First-principles data

[HSE06 hybrid DFT] Cu3Mo2O9 (space group P-1), H on the O site (site 3 of 9), 1 of 18 replaced (remark: doubtful: it includes the strain energy of another functional's geometry): substitution energy E_sub = 3.92 eV